## PtSn (10-11) (P63/mmc)/Ti3B4 (001) (Immm) interface
r²SCAN+rVV10 results
work of separation: 3.84 J/m²
shortest distance across: 2.24 Å
contact potential: 1.06 eV

## zirconium (0001)/Sr-terminated strontium hafnate (101) interface
r²SCAN+rVV10 results
remark: this method failed a lab check: a work of adhesion's change between two substrates
work of separation: 1.69 J/m²
work of adhesion (at most twice the metal's surface energy): 1.69 J/m²
contact angle: 98 degrees

## P63/mmc Nb2GaC(0001) on Pmmn TaNi3(001)
r²SCAN+rVV10 results
work of separation: 5.08 J/m²
shortest distance across: 2.37 Å
contact potential: -0.18 eV

## Au(111) on In2O3(01−12) (corundum structure)
r²SCAN+rVV10 results
remark: this method failed a lab check: a work of adhesion's change between two substrates
work of separation: 1.27 J/m²
work of adhesion (at most twice the metal's surface energy): 1.27 J/m²
contact angle: 88 degrees

## Pnma LaInO3(110) on P63/mmc InGaO3(0001)
r²SCAN+rVV10 results
work of separation: 2.41 J/m²
shortest distance across: 1.79 Å
interface dipole: -0.96 eV

## tungsten diboride (0001) (P63/mmc)/CaZn2As2 (0001) (P-3m1) interface
r²SCAN+rVV10 results
remark: this method failed a lab check: work of separation
work of separation: 2.73 J/m²

## aluminum phosphide (110) (F-43m)/sodium bismuthate (0001) (R-3) interface
r²SCAN+rVV10 results
work of separation: 0.21 J/m²
shortest distance across: 2.86 Å
interface dipole: 0.52 eV

## copper indium oxide (11-20) (R-3m)/magnesium bismuthate (110) (P42/mnm) interface
r²SCAN+rVV10 results
work of separation: 2.11 J/m²
shortest distance across: 1.83 Å
interface dipole: -2.67 eV

## Os(0001) on TiSi2(010) (C54 structure)
r²SCAN+rVV10 results
remark: this method failed its lab check
work of separation: 4.21 J/m²
work of adhesion (at most twice the metal's surface energy): 4.21 J/m²
contact angle: 81 degrees

## lead (001)/lead tungstate (001) interface
r²SCAN+rVV10 results
remark: this method failed a lab check: a work of adhesion's change between two substrates
work of separation: 0.34 J/m²
work of adhesion (at most twice the metal's surface energy): 0.34 J/m²
contact angle: 105 degrees

## palladium ditelluride (0001) (P-3m1)/chromium (100) (Im-3m) interface
r²SCAN+rVV10 results
work of separation: 2.05 J/m²
shortest distance across: 2.65 Å
contact potential: 1.04 eV

## copper (001)/zinc oxide (10−10) interface
r²SCAN+rVV10 results
remark: this method failed a lab check: a work of adhesion's change between two substrates
work of separation: 1.72 J/m²
work of adhesion (at most twice the metal's surface energy): 1.72 J/m²
contact angle: 99 degrees

## TaRuSb (110) (F-43m)/La2TiO5 (001) (Pnma) interface
r²SCAN+rVV10 results
work of separation: 2.06 J/m²
shortest distance across: 1.83 Å
interface dipole: 1.89 eV

## Sr4As2O (001) (I4/mmm)/Ga2AsP (001) (P-4m2) [zincblende (100)] interface
r²SCAN+rVV10 results
work of separation: 1.08 J/m²
shortest distance across: 2.42 Å
interface dipole: -1.65 eV

## P-4m2 InGaP2(112) [zincblende (110)] on I-42d CuGaSe2(110), fit 2
r²SCAN+rVV10 results
work of separation: 1.47 J/m²
shortest distance across: 2.21 Å
interface dipole: -0.14 eV

## CuPd (110)/Sr-terminated strontium hafnate (101) interface
r²SCAN+rVV10 results
remark: this method failed a lab check: a work of adhesion's change between two substrates
work of separation: 1.13 J/m²
work of adhesion (at most twice the metal's surface energy): 1.13 J/m²
contact angle: 115 degrees

## Pm-3m BaSnO3(110) on R-3 ZnTiO3(10-14)
r²SCAN+rVV10 results
work of separation: 1.93 J/m²
shortest distance across: 1.81 Å
interface dipole: -0.51 eV

## calcium sulfide (100) (Fm-3m)/Gd3BiO3 (100) (C2/m) interface
r²SCAN+rVV10 results
work of separation: 0.79 J/m²
shortest distance across: 2.36 Å
interface dipole: -0.46 eV

## zirconia (101) (P42/nmc)/GST (0001) (P-3m1) interface
r²SCAN+rVV10 results
work of separation: 0.36 J/m²
shortest distance across: 2.99 Å
interface dipole: 0.12 eV

## Ta2Ni (101) (I4/mcm)/Cu2HgSiS4 (010) (Pmn21) interface
r²SCAN+rVV10 results
remark: this method failed a lab check: work of separation
work of separation: 2.82 J/m²

## osmium (0001)/osmium dioxide (101) interface
r²SCAN+rVV10 results
work of separation: 3.02 J/m²
work of adhesion (at most twice the metal's surface energy): 3.02 J/m²
contact angle: 100 degrees
spacing: 1.71 Å

## praseodymium oxyiodide (001) (P4/nmm)/strontium oxide (100) (Fm-3m) interface
r²SCAN+rVV10 results
work of separation: 0.25 J/m²
shortest distance across: 3.62 Å
interface dipole: -0.02 eV

## CaPdF6 (01-12) (R-3)/CuBSe2 (101) (I-42d) interface
r²SCAN+rVV10 results
work of separation: 0.89 J/m²
shortest distance across: 1.96 Å
interface dipole: 1.93 eV

## lead (111)/lithium niobate (11−20) interface
r²SCAN+rVV10 results
remark: this method failed a lab check: a work of adhesion's change between two substrates
work of separation: 0.38 J/m²
work of adhesion (at most twice the metal's surface energy): 0.38 J/m²
contact angle: 100 degrees